DFT results

PET-OMAD-S (machine-learned potential) predicts that WMg6 [Fm-3m] has a mean atomic volume of 21.4 Å³/atom.